First-principles data

rev-vdW-DF2 predicts that substitutional S on the Ti site 1.0 Å below the Si-terminated C49-TiSi2(021) surface (axes a < c < b, S relaxes off the site) (remark: this method missed its lab check on pure metals; the real surface would probably be partly covered by its own adatoms; metastable, as the impurity lies lower away from the site) has a substitution energy ΔE_sub (S reservoir: H2S gas minus H2, Ti reservoir: solid Ti) of 1.83 eV.
r2SCAN+rVV10 on rescaled rev-vdW-DF2 geometries gives a single Rh_Co defect in the first atomic layer of CoSi2(110) (Co/Si termination) (remark: the same calculation in rev-vdW-DF2 missed its lab check on pure metals) an energy to replace one cobalt atom with rhodium, using solid rhodium and ferromagnetic solid cobalt as reservoirs of -1.04 eV and a segregation energy relative to the equivalent site 3.8 Å below the surface (negative if this site is favored) of -0.88 eV.